First-principles data

LaLuAg2O2 [Imma, No. 74] | HSE06 (remark: doubtful: the cell and its end members may not have kept one structure) | ΔH_mix relative to LaAgO (P4/nmm) and LuAgO (P4/nmm): 9.899 meV/atom